Calculated properties

TASK run on GaAl5P6 (R3), neutral vacancy on the Ga sublattice, 48 atoms per supercell finished: calculated widest band gap in the vicinity of the Fermi level = 2.125 eV, calculated energy gap between occupied and unoccupied states = 0.431 eV
HSE06 run on CaHSBr (P63mc), (11-20) surface, 4.3 Å film finished: ionization energy = 7.67 eV
rev-vdW-DF2 run on Nb2Sn2Te3S3Se2 (Cm) finished: mean atomic volume = 26.1 Å³/atom
optB86b-vdW run on In2GaN3 (P-3m1), (10-10) surface, 8.3-Å-thick slab finished: vacuum work function = 5.24 eV